First-principles data

[r²SCAN] VFeB6 (Pmmn): average volume per atom = 7.5 Å3/atom